With optB86b-vdW+SOC, we obtain for Fe (Fm-3m) (remark: doubtful) a D(E) averaged from about 0.2 eV below to about 0.2 eV above EF of 1.632 states/eV per atom and a max. atomic spin moment ms of 0.024 μB. Experimentally, Fe (γ (fcc)) has an ordered moment of 0.7 μB (for Fe, precipitates in fcc copper, 1.5-4.6 K, neutron diffraction).
Calculations on the point defect Tl_In (2-fold site) in monoclinic Bi₂SnIn₂ (C2/m, monoclinic) (1-in-12 replacement) with GGA-PBEsol yield a substitution energy of -0.02 eV.